Calculated properties

Calculations on the (100) surface of CoAl [Pmmn] (5.4 Å film) with GGA-PBE yield a magnetic moment per atom of 0.46 Bohr magnetons per atom.
With GGA-PBEsol, we obtain for a (110)-oriented surface of L10 NiFe (film 10.5 angstroms in thickness) a magnetic moment per atom of 1.68 Bohr magnetons per atom.
Calculations on HfVSe4 [P2/m] with PBE+D3(BJ) yield a magnetic moment per atom of 0.19 Bohr magnetons per atom.
Calculations on Fe2PtNi9 [P4/mmm] with GGA-PBE yield a magnetic moment per atom of 0.97 Bohr magnetons per atom.
Calculations on a (11-20)-oriented surface of TiNbN2 [P-6m2] (film 8.8 angstroms in thickness) with GGA-PBEsol yield a magnetic moment per atom of 0.05 Bohr magnetons per atom.
Calculations on a (001)-oriented surface of MnFe2Ni3 [P2/m] (film 18.2 angstroms in thickness) with GGA-PBEsol yield a magnetic moment per atom of 1.56 Bohr magnetons per atom.
With GGA-PBEsol, we obtain for a (100)-oriented surface of CoNiCu [Imm2] (film 4.9 angstroms in thickness) a magnetic moment per atom of 0.83 Bohr magnetons per atom.
With LDA, we obtain for rutile MoO2 [P42/mnm] a magnetic moment per atom of 0.50 Bohr magnetons per atom.